Simulation summary

YMgZr2 [P4mm] was studied in r2SCAN, where its 450 nm reflectance equals 55 %, its 550 nm reflectance equals 61 %, its 633 nm reflectance equals 60 % and its 650 nm reflectance equals 61 %.
scandium iron nickel phosphide (ScFeNiP2) [I-4m2] was studied in r2SCAN, where its absorption cross section per particle volume (C_abs/V) for a small sphere immersed in water, 400 to 700 nm equals 15 μm²/μm³ and its absorption cross section per particle volume (C_abs/V) for a small sphere immersed in water, 700 to 1350 nm equals 5.8 μm²/μm³.
Within r2SCAN+rVV10, Ba3Si4As6 [P21/m] is found to have a ΔEf of -0.77 eV atom⁻¹.
SnVF4 [C2/c] was studied in r2SCAN+U, where its average spin moment per V atom including induced moments equals 3 Bohr magnetons.
La5CoSn2 intermetallic [Pbam] was studied in r2SCAN, where its calculated VBM–CBM gap equals 0.00 eV.
Within r2SCAN+rVV10, C18H14ClNO2 [P21] is found to have an electron occupation of the 2p subshell per nitrogen atom of 3.5, a normalized first moment of the occupied N 2p projected density of states about the VBM of -2.98 eV, an electron occupation of the 3p subshell per chlorine atom of 5.1 and a normalized first moment of the occupied Cl 3p projected density of states about the VBM of -3.03 eV.
rubidium gadolinium yttrium selenide (Rb2GdYSe4) [P-3m1] was studied in r2SCAN+rVV10 shifted to the HSE06 gap, where its direct absorption edge (α = 1 μm⁻¹) equals 3.21 eV, its calculated absorption onset energy minus bandgap equals 0.42 eV, its direct absorption edge (α = 10 μm⁻¹) equals 3.51 eV, its direct contribution to the absorption coefficient at 589 nm equals 0.00 per μm and its η_max of an ideal 0.5 μm thick solar cell (direct transitions only) equals 3.4 %.
Within r2SCAN+rVV10, Sr4PCl5 [Immm] is found to have a Vzz at the P nucleus of 2.06 ×10²¹ V/m² and an EFG asymmetry (P) of 0.46.
AgGa2Al intermetallic [R3m] was studied in r2SCAN, where its ΔEf equals 0.07 eV atom⁻¹.
Within r2SCAN, Co2MoGa intermetallic [P4/mmm] is found to have a mean Co Bader volume of 12.1 Å³, a mean Mo Bader volume of 14.1 Å³ and a mean Ga Bader volume of 11.9 Å³.
Y2Ni2Sn3 intermetallic [Cmcm] was studied in r2SCAN, where its average interband ε₂ between 800 and 2500 nm equals 27.
Within r2SCAN+U shifted to the HSE06 gap, 2H-cuprous ferrite [P63/mmc] is found to have a refractive index n (λ → ∞) of 2.58, an electronic part of the relative permittivity (εel) of 6.64, an index of refraction at 589 nm of 3.60, a Δn (long-wavelength limit) of 0.108, a birefringence at 589 nm of 0.364 and a direct absorption edge (α = 1 μm⁻¹) of 1.98 eV.